Task: estimate the optPBE-vdW result for a silver atom occupying a gold lattice site (6-fold site) in In2CuAu7Sb2 [No. 69] (substitution level 1/14).
Answer: electronic DOS in a window of about ±0.4 eV centered on the Fermi energy 0.428 states/eV per atom

Q: What does HSE12 give for a bromine atom occupying a tellurium lattice site (site 2 of 2) in La4AsTe3 [No. 65] (substitution level 1/12)?
A: The electronic DOS in a window of about ±0.4 eV centered on the Fermi energy is 0.394 states/eV per atom.

Task: estimate the vdW-DF3-opt1 result for a fluorine atom occupying an oxygen lattice site (site 7 of 8) in Ti4La3CaO12 [No. 6] (substitution level 1/24).
Answer: electronic DOS in a window of about ±0.4 eV centered on the Fermi energy 0.427 states/eV per atom

Task: estimate the DFT-HSE06 result for Co6Mn5Si [No. 71].
Answer: electronic DOS in a window of about ±0.4 eV centered on the Fermi energy 0.305 states/eV per atom, spin polarization around the Fermi energy -17.02 % and largest atomic spin magnetic moment 3.529 μ_B

Q: What does AM05 give for a silicon atom occupying a gallium lattice site in GaZnHf4 [No. 124] (substitution level 1/4)?
A: The electronic DOS in a window of about ±0.4 eV centered on the Fermi energy is 1.062 states/eV per atom.

Task: estimate the DFT-r2SCAN result for SnSc4C2Se [No. 187].
Answer: electronic DOS in a window of about ±0.4 eV centered on the Fermi energy 0.219 states/eV per atom

Task: estimate the HLE17 result for a neutral Al vacancy in Fe2GaAl [Fm-3m] (32-atom cell).
Answer: electronic DOS in a window of about ±0.4 eV centered on the Fermi energy 0.755 states/eV per atom, spin polarization around the Fermi energy -59.17 % and largest atomic spin magnetic moment 2.542 μ_B

Task: estimate the optB88-vdW result for an arsenic atom occupying a selenium lattice site (2-fold site) in PtTeSe4 [No. 12] (substitution level 1/24).
Answer: electronic DOS in a window of about ±0.4 eV centered on the Fermi energy 0.357 states/eV per atom

Q: What does DFT-r2SCAN give for a neutral silicon vacancy defect in Ni3SrSi2 [No. 194] (calculated in a cell of 36 atoms)?
A: The electronic DOS in a window of about ±0.4 eV centered on the Fermi energy is 0.511 states/eV per atom.

Task: estimate the DFT-HSE06 result for RhLaSi2 [No. 11].
Answer: electronic DOS in a window of about ±0.4 eV centered on the Fermi energy 0.449 states/eV per atom

Task: estimate the DFT-HSE06 result for Ga2Rh3La [No. 191].
Answer: electronic DOS in a window of about ±0.4 eV centered on the Fermi energy 0.393 states/eV per atom

Q: What does DFT-r2SCAN give for Al3Fe5 [No. 229]?
A: The electronic DOS in a window of about ±0.4 eV centered on the Fermi energy is 0.775 states/eV per atom, the spin polarization around the Fermi energy is -53.75 % and the largest atomic spin magnetic moment is 2.766 μ_B.

Task: estimate the DFT-PBEsol result for a lead atom occupying an indium lattice site (site 5 of 6) in In6Au5Sb4 [No. 1] (substitution level 1/12).
Answer: electronic DOS in a window of about ±0.4 eV centered on the Fermi energy 0.379 states/eV per atom

Task: estimate the DFT-r2SCAN result for a neutral gallium-on-arsenic antisite defect (site 2 of 3) in Al2Ga6N5As3 [No. 1] (calculated in a cell of 32 atoms).
Answer: electronic DOS in a window of about ±0.4 eV centered on the Fermi energy 0.106 states/eV per atom

Q: What does DFT-PBEsol give for a neutral vanadium-on-tungsten antisite defect (site 3 of 3) in W3V2CN4 [No. 156] (calculated in a cell of 40 atoms) (remark: doubtful: the average over energy may be far from the value at the Fermi level itself, and can even change the other way)?
A: The electronic DOS in a window of about ±0.4 eV centered on the Fermi energy is 0.371 states/eV per atom.

Task: estimate the DFT-HSE06 result for Hf2ZrC3 [C2/m].
Answer: electronic DOS in a window of about ±0.4 eV centered on the Fermi energy 0.103 states/eV per atom

Q: What does rMS-RPBEl give for Cr2NbBa3O9 [No. 164]?
A: The electronic DOS in a window of about ±0.4 eV centered on the Fermi energy is 0.397 states/eV per atom and the largest atomic spin magnetic moment is 2.351 μ_B.

Task: estimate the r2SCAN+SOC result for a lanthanum atom occupying a calcium lattice site (next to 8 Ag) in GaAg2Ca3 [No. 123] (with 3.7% lanthanum).
Answer: electronic DOS in a window of about ±0.4 eV centered on the Fermi energy 0.588 states/eV per atom

Task: estimate the DFT-r2SCAN result for a neutral selenium vacancy defect (site 7 of 8) in Ta2SnPtSe8 [No. 156] (calculated in a cell of 36 atoms).
Answer: electronic DOS in a window of about ±0.4 eV centered on the Fermi energy 0.294 states/eV per atom

Task: estimate the DFT-r2SCAN result for a neutral magnesium vacancy defect in Cu4ScMg [No. 216] (calculated in a cell of 48 atoms).
Answer: electronic DOS in a window of about ±0.4 eV centered on the Fermi energy 0.505 states/eV per atom

Q: What does r2SCAN+SOC give for a neutral Au vacancy (site 1 of 5) in Au12Ag3Zn [P4/mmm] (32-atom cell)?
A: The electronic DOS in a window of about ±0.4 eV centered on the Fermi energy is 0.287 states/eV per atom.

Task: estimate the HSEsol result for a tantalum atom occupying a hafnium lattice site (site 2 of 3) in Hf3S4Te2 [No. 156] (substitution level 1/12).
Answer: electronic DOS in a window of about ±0.4 eV centered on the Fermi energy 0.209 states/eV per atom

Task: estimate the DFT-HSE06 result for Sn3CuZn3SiP8 [No. 5].
Answer: electronic DOS in a window of about ±0.4 eV centered on the Fermi energy 0.180 states/eV per atom

Task: estimate the DFT-HSE06 result for a neutral palladium vacancy defect in AgAu5Pd2 [No. 55] (calculated in a cell of 32 atoms).
Answer: electronic DOS in a window of about ±0.4 eV centered on the Fermi energy 0.234 states/eV per atom

Task: estimate the DFT-PBEsol result for a neutral scandium vacancy defect (7-fold site) in Sc2SiS [No. 63] (calculated in a cell of 32 atoms).
Answer: electronic DOS in a window of about ±0.4 eV centered on the Fermi energy 0.472 states/eV per atom

Q: What does DFT (LDA) give for a neutral bismuth vacancy defect in Bi4Y5S [No. 87] (calculated in a cell of 30 atoms)?
A: The electronic DOS in a window of about ±0.4 eV centered on the Fermi energy is 0.368 states/eV per atom.

Task: estimate the DFT-PBEsol result for ZrTa3C4 [Pmmm].
Answer: electronic DOS in a window of about ±0.4 eV centered on the Fermi energy 0.316 states/eV per atom

Task: estimate the mTASK result for Pt substituting for Ti (site 2 of 2) in γ-Ti3O5 [C2/c] (1 in 12).
Answer: electronic DOS in a window of about ±0.4 eV centered on the Fermi energy 0.427 states/eV per atom

Q: What does DFT-HSE06 give for a hafnium atom occupying a barium lattice site in CuBa2O3 [No. 71] (substitution level 1/10)?
A: The electronic DOS in a window of about ±0.4 eV centered on the Fermi energy is 0.114 states/eV per atom.

Task: estimate the DFT-PBEsol result for Sn substituting for W in MnWN2 [P63/mmc] (1 in 8).
Answer: electronic DOS in a window of about ±0.4 eV centered on the Fermi energy 0.451 states/eV per atom, spin polarization around the Fermi energy -14.25 % and largest atomic spin magnetic moment 2.079 μ_B

Task: estimate the WC result for a germanium atom occupying a tin lattice site (site 4 of 4) in Sn4Cu3Ag9 [No. 6] (substitution level 1/8).
Answer: electronic DOS in a window of about ±0.4 eV centered on the Fermi energy 0.287 states/eV per atom

Q: What does DFT-r2SCAN give for SrRuIrGa2 [I-4m2] (remark: doubtful: the average over energy may be far from the value at the Fermi level itself, and can even change the other way)?
A: The electronic DOS in a window of about ±0.4 eV centered on the Fermi energy is 0.726 states/eV per atom.